Computed values

InGeTe3 in R-3, sheet, 2 layers | rVV10 | electron effective mass: 0.07 electron masses